| crystal | system | functional | In solution energy E_sol [eV] | In dissolution enthalpy under solute-saturated conditions [eV] | change in supercell volume due to one In atom [Å³] | binding energy between a vacancy and a solute In atom [eV] |
|---|---|---|---|---|---|---|
| Ti3P-type Ta₃Si | dilute solid solution of indium | r2SCAN meta-GGA | 1.34 | 1.36 | 9.3 | 0.16 |